Computed values

1. lead zirconate titanate 50/50 (space group R3m), Ti-site Ga, best-case growth conditions for incorporation, μ_Ga = -3.57 eV and μ_Ti = -8.05 eV with the elemental standard states as zero: r2SCAN with HSE06 band edges (remark: not checked against measurements) defect formation energy at the valence band maximum (q = +1) 1.82 eV, defect formation energy at the valence band maximum (q = -1) 1.85 eV, formation energy (E$_F$ = E$_g$/2) -0.09 eV
2. reorganized amorphous Si$_3$N$_4$ surface with NH$_2$ and NH terminations after displacement of 1.7 NH$_2$ nm⁻² by Br, cell area 1.16 nm²: r2SCAN+rVV10 (remark: one patch of a glass that a learned potential made) shift of the vacuum level from the unmodified surface, relative to the potential deep in the slab 0.62 eV
3. gas-phase reaction SiCl3(NHiPr) → SiCl3(NH2) + propene: CCSD(T)//PBE0-D3(BJ) (remark: not checked against measurements) ΔH^‡(298 K), single step 300.2 kJ/mol
4. diamond (carbon), Ni substitutional, total magnetization (μB): 1 for q = +1, 2 for q = 0: DD-r2SCAN (remark: the spin is unsure; such values missed their lab check) lattice relaxation energy in charge state +1, starting from the relaxed structure of charge state 0 0.21 eV, Huang-Rhys parameter for charge state +1, from the relaxed geometry of charge state 0 4.4, effective vibrational energy ħΩ of the charge +1 state along the +1/0 configuration coordinate 48 meV, lattice relaxation energy in charge state 0, starting from the relaxed structure of charge state +1 0.22 eV, Huang-Rhys parameter for charge state 0, from the relaxed geometry of charge state +1 4.4, effective vibrational energy ħΩ of the charge 0 state along the +1/0 configuration coordinate 49 meV
5. wurtzite AlN (space group P63mc), O on N's site next to a vacancy of N, in its lowest form at each charge: DFT-r2SCAN (remark: its two charges lie on unlike sites or axes; not checked against measurements) transition level ε(−/0) measured from the VBM 4.05 eV, d(E$_T$ − E$_V$)/dp, 0/-1 level 12 meV/GPa, pressure coefficient of E$_C$ − ε(0/-1) 30 meV/GPa
6. amorphous multicomponent oxide with In, Ga and Zn cations in a mole ratio of 1:3:6, O atom (bonded to 1 In, 2 Ga and 1 Zn; 2.46 Å from the defect) at an O vacancy holding one H (charge +1; as H on metal; the missing O was bonded to 2 In, 1 Ga and 1 Zn; nearest metals In at 1.8 Å, Zn at 2.2 Å, Ga at 2.2 Å, In at 2.5 Å and Zn at 3.4 Å): HSE06 on r2SCAN geometries (remark: such values missed their lab check; a learned potential made the glass; includes a lasting rearrangement of the glass; the sign means little, as η is near 1) ¹⁷O quadrupole coupling constant (C_Q) 2.94 MHz
7. Cu$_2$O(100) slab with 5.6 bridge-bonded OH per nm² (native Cu oxide model), WF6 adsorbed, supercell area of 1.43 nm²: optB88-vdW//r2SCAN+rVV10 (remark: not checked against measurements) adsorption energy of the intact molecule, negative when bound -0.63 eV
8. gaseous SnMe3Ph: PBE0-D3(BJ) shortest center-to-ligand Sn-C distance 2.144 Å, maximum Sn-C distance between the central atom and its ligands 2.147 Å, intrinsic atomic orbital charge on the central Sn 1.17 e, Bader charge of the central Sn atom 1.62 e
9. single Au adatom at a square-microfacet (A-type) step on the Co(0001) surface: transition-state theory on r2SCAN+rVV10 with RPBE's prefactor (remark: this method missed its lab check on barriers) terrace hopping rate per path at 25 °C 1.5e+10 s⁻¹, terrace hopping rate per path at 100 °C 3.4e+10 s⁻¹
10. monoclinic hafnium(IV) oxide, vacant O site neighboring Hf-site Mg, most stable configuration of each charge state: DFT-r2SCAN (remark: not checked against measurements) defect relaxation volume for q = 0 -1.4 Å³, rate of change of formation energy with (001) in-plane biaxial tensile strain at charge 0 20 meV/%, dE_f/dε (uniaxial stress ∥ [100], tensile ε > 0, q = 0) -15 meV/%
11. SiO$_2$ on (110) silicon, O atom (bonded to 2 Si at 1.63 to 1.64 Å with an angle of 144°; 3.3 Å from the defect's centre; 0.9 Å into the amorphous SiO2 from the interface) at a Si dangling bond (backed by three Si, a centre of the Pb family) (charge +1; 1.0 Å into the Si from the interface) in a stack: r2SCAN ΔSCF on HSE06 geometries (remark: atoms' shifts narrowly missed their lab check; one small model of the interface) ΔE$_B$(O 1s) relative to the same atom in the defect-free system 0.37 eV
12. pre-reactive complex of the abstraction WOCl$_4$ + SiH$_3$ → WOCl$_3$ + SiH$_3$Cl in the gas phase, spin multiplicity 2: ωB97X-D3(BJ) summed atomic spin populations Σρ_spin of the reactant 1 fragment 0.07
13. 1T-PtS$_2$ monolayer, free-standing, with one top-side S point vacancy and one Ni atom: RPBE on r2SCAN+rVV10 geometries (remark: the same calculation in r2SCAN+rVV10 missed its lab check) E$_{ads}$ at the most favorable site, referenced to the isolated atom, positive for binding 3.69 eV, E$_{TS}$ − E$_{free}$ atom for penetration through the sheet -1.31 eV, lowest-energy-site energy with respect to an adatom on the pristine monolayer -1.24 eV, energy of the penetration transition state referenced to the adatom on the pristine sheet 1.14 eV
14. single Cu adatom on bare wurtzite ZnO(10-10): transition-state theory on HSE06//r2SCAN+rVV10 with r2SCAN+rVV10's prefactor (remark: the same calculation in r2SCAN+rVV10 missed its lab check on barriers) hopping rate per path in the second easiest direction at 25 °C 0.00074 s⁻¹, hopping rate per path in the second easiest direction at 100 °C 1.1 s⁻¹, hopping rate per path in the second easiest direction at 250 °C 4600 s⁻¹, hopping rate per path in the second easiest direction at 400 °C 460000 s⁻¹
15. amorphous In-Zn oxide (In:Zn = 1:5), Zn atom (bonded to 4 O; 3.57 Å from the defect) at interstitial H (charge +1; as a hydroxyl; nearest metals Zn at 2.4 Å, Zn at 2.5 Å, Zn at 2.6 Å, Zn at 2.6 Å and Zn at 2.7 Å): LAK on r2SCAN geometries (remark: such values missed their lab check; a learned potential made the glass; includes a lasting rearrangement of the glass) C_Q (e²qQ/h) of ⁶⁷Zn 9.1 MHz
16. Nb7B6C3 (space group Cmmm), r2SCAN structure, axes a < c < b: PBEsol + Boltzmann transport with a constant relaxation time (remark: the same calculation in r2SCAN missed its lab check on Hall coefficients for a constant mean free path; so anisotropic that a polycrystal's value can lie far from the mean) ordinary Hall coefficient for B ∥ a and ω$_{cτ}$ ≪ 1 at 295 K (R$_H$ < 0 for electrons) -9.22 ×10⁻¹⁰ m³/C, 295 K ordinary Hall coeff. (low field, B along b, − for electrons, + for holes) -8.24 ×10⁻¹⁰ m³/C, low-field ordinary Hall coeff. (295 K, B ∥ c, n-type negative) -5.70 ×10⁻¹⁰ m³/C, ordinary ⟨R$_H$⟩ (295 K, B → 0, orientation average) -7.72 ×10⁻¹⁰ m³/C
17. c-CH$_2$CH$_2$CHCHCH/W(110): rev-vdW-DF2 (remark: this method missed its lab check) energy of formation from CH$_4$(g) and H$_2$(g) 3.30 eV
18. gas-phase reaction e + C$_2$F$_3$Br → CF$_2$CBr + F⁺ + 2e, parent molecule: bromotrifluoroethylene: B2GP-PLYP-D3(BJ)//ωB97X-D3(BJ) (remark: this method's mean absolute error is over its lab check's limit) 0 K thermochemical threshold energy 22.31 eV
19. *CH$_3$CH(CH$_3$)N → *CH$_3$C(CH$_3$)N + *H on theta-CuAl$_2$(001) (Al-terminated): optB88-vdW//rev-vdW-DF2 (remark: not checked against measurements) surface reaction energy ΔE, each adsorbate in its own cell 0.78 eV
20. SiF$_2$N(CH$_3$)$_2$* → SiFN(CH$_3$)$_2$* + F* on the Si-terminated CoSi$_2$(111) surface: r2SCAN+rVV10//rev-vdW-DF2 (remark: the same calculation in rev-vdW-DF2 missed its lab check) activation energy from the adsorbed reactant 0.99 eV
21. bare C54-phase TiSi$_2$(001), Cl atom (bonded to Ta, and to Ti of the surface; one of 4 alike) of intact adsorbed TaCl5, θ = 0.64 nm⁻²: PBEsol ΔSCF on r2SCAN+rVV10 geometries (remark: not checked against measurements; the thin slab distorts; the surface is metastable, as it has a lower form; at best metastable, as a reacted form is lower) Cl 2p3/2 binding energy plus the adsorbate-free surface's work function, minus the 2p3/2 binding energy of Cl bonded to Ta in gaseous TaCl$_5$ at 2.32 Å from its heavy neighbor -3.02 eV
22. TiN(100) surface carrying 2.8 adsorbed bromine atoms per nm², with no adsorbates beforehand, removal of one surface atom as TiBr(g), cell area 0.71 nm²: r2SCAN+rVV10 (remark: not checked against measurements; an upper bound) removal energy at the easiest site found, with any ligands taken from the surface 7.71 eV
23. Ga + Rb system (two neutral atoms in free space), most stable electronic state found, E = 0 for the dissociated atoms: scalar-relativistic ωB97M-V (remark: not checked against measurements) pair potential V(r) at r = 2 Å 3.815 eV, pair potential V(r) at r = 2.2 Å 1.857 eV, pair potential V(r) at r = 2.4 Å 0.776 eV, pair potential V(r) at r = 2.6 Å 0.206 eV, pair potential V(r) at r = 2.8 Å -0.057 eV
24. atomic H on the unpassivated (001) facet of m-WO$_3$, θ = 0.92 nm⁻²: HSE06-D3//r2SCAN+rVV10 (remark: not checked against measurements; the program warned about an electronic state; the gap nearly closes, so it's sensitive to the cell and method) adsorbate binding energy E$_b$ (more negative = stronger binding) -2.78 eV, adsorption energy with respect to 1/2 H$_2$(g) -0.51 eV
25. moly disilicide (space group I4/mmm), Au interstitial: PBEsol on r2SCAN geometries (remark: not checked against measurements; may not be converged with the cell's size) Au defect formation energy (reference: elemental bulk Au) 5.77 eV
26. 2H-moly disulfide, H interstitial neighboring S-site F, 2H polytype, at the measured lattice, charge 0, atom: S with 3 Mo at 2.39 to 2.41 Å, 3.7 Å from the defect: r2SCAN ΔSCF (remark: such values missed their lab check, which had only other elements) ΔE$_B$(S 2p) relative to the perfect crystal -0.14 eV, S 2p initial-state CLS vs. defect-free bulk -0.13 eV, final-state term of the S 2p CLS (referenced to the defect-free bulk) -0.01 eV
27. Sc + Mn system (two neutral atoms in free space), lowest electronic state identified: scalar-relativistic r2SCAN E(HOMO) at a distance of 0.5 Å -3.20 eV, E(HOMO) at a distance of 0.6 Å -3.83 eV, E(HOMO) at a distance of 0.7 Å -3.41 eV, E(HOMO) at a distance of 0.8 Å -3.99 eV, E(HOMO) at a distance of 0.9 Å -5.89 eV, E(HOMO) at a distance of 1 Å -4.19 eV
28. amorphous InGaZnO4, In atom (bonded to 5 O; 3.46 Å from the defect) at interstitial H (charge +1; as a hydroxyl; nearest metals Ga at 2.4 Å, Zn at 2.5 Å, In at 2.7 Å, Ga at 2.8 Å and In at 3.1 Å): LAK on r2SCAN geometries (remark: such values missed their lab check, which had only other elements; a learned potential made the glass) ¹¹⁵In NQCC (C_Q) 284 MHz
29. the reaction Sc(CH3NC(CH3)NCH2)* → Sc* + CH3NC(CH3)NCH2* on Al/Sc-terminated Al3Sc(111) precovered with 12.1 N per nm², 1.16 nm² cell: r2SCAN+rVV10//rev-vdW-DF2 (remark: the same calculation in rev-vdW-DF2 missed its lab check on clean surfaces' barriers; the surface itself rearranges; the layer rearranges into a higher form than its reference, and a lower one may exist; the layer has a lower arrangement that the search missed; counts from the reactant's rearranged layer; the top may be too high, as its layer is in a higher form than the reactant's; may include a further rebuilding of the surface; only an estimate, as no saddle converged) reverse E$_a$ relative to isolated adsorbed products 2.09 eV
30. Si substituting for Mo at the Σ9 (114)[1-10] symmetric tilt grain boundary in bcc Mo, 1 Si per 0.21 nm² of GB, tension ⊥ GB, 0 K, fixed lateral cell, 36-site bicrystal, min. lateral size 4.5 Å, GB–GB distance 14 Å, ε = 0 at the clean bicrystal's length: DFT-r2SCAN distance between the Mo-Mo neighbours that the load stretches most (at the highest stress) 4.33 Å, radius of the largest void, to the nearest nucleus (at the highest stress) 2.4 Å, largest lateral slip between neighbouring atoms (at the highest stress) 0.1 Å
31. Nb⁻ + SH channel in DEA to Nb(SH) in the gas phase: B2GP-PLYP-D3(BJ)//ωB97X-D3(BJ) (remark: not checked against measurements; an atom's spin-orbit lowering may be too small) 0 K thermochemical threshold energy 2.96 eV
32. N + Na system (two neutral atoms in free space), lowest electronic state found, unrestricted calculation: scalar-relativistic r2SCAN number of excess majority-spin electrons at a distance of 0.07 Å 0.00, number of excess majority-spin electrons at a distance of 0.1 Å 0.00, number of excess majority-spin electrons at a distance of 0.125 Å 0.00, number of excess majority-spin electrons at a distance of 0.15 Å 0.00, number of excess majority-spin electrons at a distance of 0.2 Å 0.00, number of excess majority-spin electrons at a distance of 0.25 Å 2